Crystal; Space group; System; Theory; Density of states N(E) averaged over approximately E_F ± 0.4 eV [states/eV per atom]
Mo₁₃Nb₃; Pm3̄m; -; HSE06; 0.381
TaZr₂HfSe₈; C2/m; neutral Se vacancy defect (site 1 of 4), 24-atom cell; HSE06+D3(BJ); 0.211